Relaxed structures from a DFT study of interstitial H at the (114)[1-10] symmetric tilt grain boundary in C11b MoSi2

They can include metastable forms and reference structures, such as a clean host or a free molecule. Learned potentials proposed many of the starting structures, and made any amorphous part.

A slab (1 H, 48 Mo and 96 Si atoms, net moment 0.8 μB), relaxed in r2SCAN with the first 24 atoms held:
145
Lattice="6.792 -5.9819 0 6.792 5.9819 0 0 0 35.92" pbc="T T F"
Si 2.052 0.13 16.226
Si 6.58 0.13 16.226
Si 11.108 0.13 16.226
Si 6.548 -2.53 16.537
Si 4.284 3.452 16.537
Si 8.812 3.452 16.537
Mo 6.553 -5.111 17.121
Mo 4.289 0.871 17.121
Mo 8.817 0.871 17.121
Si 4.532 -1.551 17.494
Si 9.06 -1.551 17.494
Si 6.796 4.431 17.494
Si 7.612 -3.339 18.455
Si 5.348 2.643 18.455
Si 9.876 2.643 18.455
Mo 2.321 -0.945 18.718
Mo 6.849 -0.945 18.718
Mo 11.377 -0.945 18.718
Si 2.659 1.523 19.21
Si 7.187 1.523 19.21
Si 11.715 1.523 19.21
Si 4.719 -1.729 19.872
Si 9.247 -1.729 19.872
Si 6.983 4.253 19.872
Si 4.022 -2.664 6.494
Si 8.55 -2.664 6.494
Si 6.286 3.318 6.494
Mo 2.047 0.941 6.882
Mo 6.575 0.941 6.882
Mo 11.103 0.941 6.882
Si 1.99 -1.564 7.261
Si 6.518 -1.564 7.261
Si 11.046 -1.564 7.261
Si 6.568 -4.23 7.659
Si 4.304 1.752 7.659
Si 8.832 1.751 7.659
Mo 4.312 -0.801 8.266
Mo 8.84 -0.801 8.266
Mo 6.576 5.181 8.266
Si 4.336 -3.384 8.798
Si 8.863 -3.384 8.797
Si 6.6 2.598 8.797
Si 2.051 0.057 9.235
Si 6.579 0.057 9.235
Si 11.107 0.057 9.235
Mo 6.579 -2.504 9.714
Mo 4.315 3.478 9.714
Mo 8.843 3.478 9.714
Si 6.581 -5.055 10.209
Si 4.317 0.927 10.209
Si 8.845 0.927 10.209
Si 4.318 -1.641 10.687
Si 8.846 -1.641 10.687
Si 6.582 4.341 10.687
Mo 2.051 1.774 11.224
Mo 6.579 1.774 11.224
Mo 11.107 1.774 11.224
Si 2.053 -0.785 11.706
Si 6.581 -0.785 11.706
Si 11.109 -0.785 11.706
Si 6.58 -3.359 12.181
Si 4.316 2.623 12.181
Si 8.844 2.623 12.181
Mo 4.316 0.063 12.678
Mo 8.844 0.063 12.678
Mo 13.371 0.063 12.678
Si 4.315 -2.508 13.21
Si 8.843 -2.508 13.21
Si 6.579 3.474 13.21
Si 2.051 0.905 13.679
Si 6.579 0.905 13.679
Si 11.107 0.905 13.679
Mo 2.054 -1.634 14.178
Mo 6.582 -1.634 14.178
Mo 11.11 -1.634 14.178
Si 6.581 -4.227 14.678
Si 4.317 1.755 14.678
Si 8.845 1.755 14.678
Si 4.312 -0.773 15.113
Si 8.839 -0.773 15.113
Si 6.575 5.209 15.113
Mo 4.327 -3.341 15.625
Mo 8.855 -3.341 15.625
Mo 6.591 2.641 15.625
Mo 7.047 -5.199 20.277
Mo 4.783 0.783 20.282
Mo 9.311 0.784 20.279
Si 6.972 -2.632 20.782
Si 4.709 3.348 20.781
Si 9.236 3.35 20.785
Si 2.49 -0.049 21.237
Si 7.016 -0.046 21.239
Si 11.544 -0.046 21.238
Mo 4.739 -3.473 21.729
Mo 9.267 -3.477 21.723
Mo 7.004 2.508 21.73
Si 4.747 -0.898 22.285
Si 9.274 -0.904 22.271
Si 7.01 5.08 22.277
Si 7.005 -4.336 22.708
Si 4.741 1.649 22.719
Si 9.268 1.65 22.715
Mo 2.486 -1.772 23.213
Mo 7.016 -1.77 23.209
Mo 11.544 -1.772 23.204
Si 2.482 0.781 23.733
Si 7.008 0.789 23.745
Si 11.537 0.789 23.736
Si 4.747 -2.626 24.204
Si 9.283 -2.633 24.195
Si 7.011 3.354 24.209
Mo 0.214 -0.061 24.687
Mo 4.749 -0.063 24.701
Mo 9.279 -0.063 24.686
Si 7.019 -3.499 25.19
Si 4.749 2.495 25.236
Si 9.275 2.516 25.238
Si 2.487 -0.896 25.728
Si 7.005 -0.897 25.712
Si 11.549 -0.918 25.7
Mo 2.477 1.632 26.152
Mo 11.537 1.646 26.179
Mo 7.021 1.652 26.185
Si 4.755 -1.761 26.698
Si 9.265 -1.797 26.661
Si 7.016 4.218 26.689
Si 9.301 0.744 27.113
Si 7.023 -5.177 27.189
Si 4.737 0.844 27.267
Mo 7.041 -2.644 27.61
Mo 4.741 3.388 27.614
Mo 9.257 3.332 27.663
Si 11.537 -0.087 28.228
Si 2.446 -0.056 28.276
Si 6.988 -0.057 28.261
Si 9.335 -3.514 28.599
Si 4.712 -3.403 28.649
Si 6.94 2.58 28.674
Mo 4.777 -0.953 29.035
Mo 9.271 -0.978 29.037
Mo 6.961 5.109 29.029
Si 8.943 1.412 29.403
Si 6.763 -4.366 29.617
Si 6.795 -2.017 30.088
H 8.218 -1.447 30.605

A slab (48 Mo and 96 Si atoms, net moment 0.8 μB), relaxed in r2SCAN with the first 24 atoms held:
144
Lattice="6.792 -5.9819 0 6.792 5.9819 0 0 0 35.92" pbc="T T F"
Si 2.052 0.13 16.226
Si 6.58 0.13 16.226
Si 11.108 0.13 16.226
Si 6.548 -2.53 16.537
Si 4.284 3.452 16.537
Si 8.812 3.452 16.537
Mo 6.553 -5.111 17.121
Mo 4.289 0.871 17.121
Mo 8.817 0.871 17.121
Si 4.532 -1.551 17.494
Si 9.06 -1.551 17.494
Si 6.796 4.431 17.494
Si 7.612 -3.339 18.455
Si 5.348 2.643 18.455
Si 9.876 2.643 18.455
Mo 2.321 -0.945 18.718
Mo 6.849 -0.945 18.718
Mo 11.377 -0.945 18.718
Si 2.659 1.523 19.21
Si 7.187 1.523 19.21
Si 11.715 1.523 19.21
Si 4.719 -1.729 19.872
Si 9.247 -1.729 19.872
Si 6.983 4.253 19.872
Si 4.02 -2.664 6.495
Si 8.557 -2.663 6.494
Si 6.285 3.318 6.494
Mo 2.048 0.941 6.882
Mo 6.575 0.941 6.882
Mo 11.103 0.941 6.882
Si 1.99 -1.564 7.261
Si 6.519 -1.565 7.261
Si 11.046 -1.564 7.26
Si 6.569 -4.23 7.658
Si 4.304 1.752 7.659
Si 8.832 1.752 7.659
Mo 4.312 -0.801 8.266
Mo 8.841 -0.801 8.266
Mo 6.577 5.181 8.265
Si 4.337 -3.384 8.797
Si 8.863 -3.384 8.797
Si 6.601 2.598 8.797
Si 2.052 0.057 9.235
Si 6.579 0.057 9.235
Si 11.108 0.057 9.235
Mo 6.58 -2.504 9.714
Mo 4.316 3.478 9.714
Mo 8.844 3.478 9.714
Si 6.581 -5.055 10.208
Si 4.317 0.927 10.209
Si 8.845 0.928 10.209
Si 4.319 -1.641 10.687
Si 8.847 -1.641 10.687
Si 6.583 4.341 10.687
Mo 2.051 1.774 11.223
Mo 6.58 1.774 11.223
Mo 11.108 1.774 11.223
Si 2.054 -0.785 11.706
Si 6.582 -0.785 11.706
Si 11.11 -0.785 11.706
Si 6.581 -3.359 12.181
Si 4.317 2.623 12.181
Si 8.845 2.623 12.181
Mo 4.316 0.063 12.678
Mo 8.844 0.063 12.678
Mo 13.372 0.063 12.678
Si 4.315 -2.508 13.21
Si 8.843 -2.508 13.21
Si 6.579 3.474 13.21
Si 2.052 0.905 13.679
Si 6.58 0.905 13.679
Si 11.108 0.905 13.679
Mo 2.055 -1.634 14.178
Mo 6.582 -1.634 14.178
Mo 11.11 -1.634 14.178
Si 6.582 -4.227 14.678
Si 4.318 1.755 14.678
Si 8.846 1.755 14.678
Si 4.312 -0.773 15.113
Si 8.84 -0.773 15.113
Si 6.576 5.209 15.113
Mo 4.327 -3.341 15.625
Mo 8.855 -3.341 15.624
Mo 6.591 2.641 15.625
Mo 7.047 -5.201 20.276
Mo 4.784 0.782 20.281
Mo 9.312 0.783 20.278
Si 6.972 -2.634 20.782
Si 4.71 3.346 20.782
Si 9.237 3.348 20.785
Si 2.491 -0.051 21.237
Si 7.017 -0.047 21.239
Si 11.546 -0.049 21.238
Mo 4.74 -3.476 21.727
Mo 9.269 -3.479 21.722
Mo 7.005 2.506 21.73
Si 4.749 -0.901 22.285
Si 9.276 -0.907 22.272
Si 7.012 5.076 22.279
Si 7.006 -4.339 22.708
Si 4.742 1.646 22.721
Si 9.27 1.647 22.716
Mo 2.488 -1.776 23.212
Mo 7.018 -1.774 23.204
Mo 11.547 -1.777 23.204
Si 2.484 0.776 23.734
Si 7.01 0.784 23.746
Si 11.54 0.781 23.735
Si 4.748 -2.633 24.203
Si 9.288 -2.639 24.195
Si 7.012 3.351 24.212
Mo 0.217 -0.066 24.688
Mo 4.75 -0.067 24.7
Mo 9.281 -0.068 24.681
Si 7.023 -3.504 25.187
Si 4.751 2.488 25.242
Si 9.275 2.509 25.237
Si 2.491 -0.902 25.73
Si 7.009 -0.902 25.708
Si 11.549 -0.925 25.709
Mo 2.485 1.625 26.152
Mo 7.024 1.647 26.185
Mo 11.535 1.632 26.175
Si 4.762 -1.769 26.691
Si 9.263 -1.797 26.66
Si 7.019 4.216 26.698
Si 9.303 0.737 27.123
Si 7.027 -5.182 27.196
Si 4.737 0.827 27.288
Mo 7.035 -2.658 27.583
Mo 4.744 3.375 27.621
Mo 9.26 3.328 27.657
Si 2.465 -0.069 28.284
Si 6.994 -0.081 28.251
Si 11.556 -0.085 28.264
Si 9.317 -3.503 28.594
Si 4.718 -3.426 28.621
Si 6.949 2.592 28.672
Mo 4.801 -0.995 29.039
Mo 9.263 -0.985 29.029
Mo 6.989 5.128 29.042
Si 8.913 1.396 29.425
Si 6.76 -4.305 29.625
Si 7.037 -1.869 30.065

A slab (48 Mo and 96 Si atoms, net moment 1.7 μB), relaxed in r2SCAN with the first 24 atoms held:
144
Lattice="6.792 -5.9819 0 6.792 5.9819 0 0 0 35.92" pbc="T T F"
Si 2.052 0.13 16.226
Si 6.58 0.13 16.226
Si 11.108 0.13 16.226
Si 6.548 -2.53 16.537
Si 4.284 3.452 16.537
Si 8.812 3.452 16.537
Mo 6.553 -5.111 17.121
Mo 4.289 0.871 17.121
Mo 8.817 0.871 17.121
Si 4.532 -1.551 17.494
Si 9.06 -1.551 17.494
Si 6.796 4.431 17.494
Si 7.612 -3.339 18.455
Si 5.348 2.643 18.455
Si 9.876 2.643 18.455
Mo 2.321 -0.945 18.718
Mo 6.849 -0.945 18.718
Mo 11.377 -0.945 18.718
Si 2.659 1.523 19.21
Si 7.187 1.523 19.21
Si 11.715 1.523 19.21
Si 4.719 -1.729 19.872
Si 9.247 -1.729 19.872
Si 6.983 4.253 19.872
Si 4.021 -2.664 6.495
Si 8.549 -2.664 6.495
Si 6.285 3.318 6.495
Mo 2.046 0.941 6.883
Mo 6.574 0.941 6.883
Mo 11.102 0.941 6.883
Si 1.989 -1.564 7.262
Si 6.516 -1.564 7.262
Si 11.044 -1.564 7.262
Si 6.566 -4.23 7.659
Si 4.303 1.752 7.659
Si 8.831 1.752 7.659
Mo 4.311 -0.801 8.267
Mo 8.839 -0.801 8.267
Mo 6.575 5.181 8.267
Si 4.335 -3.384 8.798
Si 8.863 -3.384 8.798
Si 6.599 2.598 8.798
Si 2.05 0.057 9.235
Si 6.578 0.057 9.235
Si 11.106 0.057 9.235
Mo 6.578 -2.504 9.715
Mo 4.314 3.478 9.715
Mo 8.842 3.478 9.715
Si 6.58 -5.054 10.209
Si 4.316 0.927 10.209
Si 8.844 0.928 10.209
Si 4.318 -1.641 10.687
Si 8.845 -1.641 10.687
Si 6.582 4.341 10.687
Mo 2.05 1.774 11.224
Mo 6.578 1.774 11.224
Mo 11.106 1.774 11.224
Si 2.052 -0.785 11.707
Si 6.58 -0.785 11.707
Si 11.108 -0.785 11.707
Si 6.58 -3.359 12.182
Si 4.316 2.623 12.182
Si 8.844 2.623 12.182
Mo 4.315 0.063 12.678
Mo 8.843 0.063 12.678
Mo 13.371 0.063 12.678
Si 4.314 -2.508 13.21
Si 8.842 -2.508 13.21
Si 6.578 3.474 13.21
Si 2.051 0.905 13.679
Si 6.579 0.905 13.679
Si 11.107 0.905 13.679
Mo 2.054 -1.634 14.179
Mo 6.582 -1.634 14.179
Mo 11.11 -1.634 14.179
Si 6.581 -4.227 14.678
Si 4.317 1.755 14.678
Si 8.845 1.755 14.678
Si 4.311 -0.773 15.113
Si 8.839 -0.773 15.113
Si 6.575 5.209 15.113
Mo 4.327 -3.342 15.626
Mo 8.854 -3.342 15.626
Mo 6.59 2.64 15.626
Mo 7.045 -5.198 20.284
Mo 4.781 0.784 20.284
Mo 9.309 0.784 20.284
Si 6.971 -2.632 20.782
Si 4.707 3.35 20.782
Si 9.235 3.35 20.782
Si 2.488 -0.047 21.236
Si 7.016 -0.046 21.236
Si 11.544 -0.046 21.236
Mo 4.738 -3.473 21.735
Mo 9.266 -3.473 21.735
Mo 7.002 2.509 21.735
Si 4.745 -0.902 22.273
Si 9.273 -0.902 22.273
Si 7.009 5.08 22.273
Si 7.003 -4.332 22.713
Si 4.739 1.65 22.713
Si 9.267 1.65 22.713
Mo 2.485 -1.769 23.215
Mo 7.013 -1.769 23.215
Mo 11.541 -1.769 23.214
Si 2.479 0.79 23.738
Si 7.007 0.791 23.738
Si 11.535 0.79 23.738
Si 4.747 -2.626 24.2
Si 9.275 -2.625 24.2
Si 7.011 3.357 24.2
Mo 0.217 -0.057 24.691
Mo 4.745 -0.057 24.69
Mo 9.273 -0.057 24.69
Si 7.012 -3.471 25.229
Si 4.749 2.512 25.229
Si 9.276 2.512 25.229
Si 2.482 -0.901 25.709
Si 7.01 -0.901 25.707
Si 11.538 -0.901 25.709
Mo 2.482 1.649 26.193
Mo 7.01 1.649 26.193
Mo 11.538 1.65 26.193
Si 4.745 -1.771 26.68
Si 9.273 -1.772 26.679
Si 7.009 4.21 26.68
Si 7.031 -5.21 27.122
Si 4.767 0.771 27.121
Si 9.295 0.77 27.121
Mo 7.006 -2.631 27.641
Mo 9.27 3.35 27.64
Mo 4.741 3.351 27.639
Si 2.47 -0.081 28.257
Si 6.998 -0.077 28.257
Si 11.526 -0.08 28.255
Si 6.946 2.588 28.649
Si 4.683 -3.393 28.651
Si 9.21 -3.393 28.651
Mo 4.744 -0.886 29.031
Mo 9.269 -0.885 29.031
Mo 7.005 5.095 29.031
Si 6.71 -4.491 29.424
Si 4.443 1.491 29.423
Si 8.977 1.492 29.422
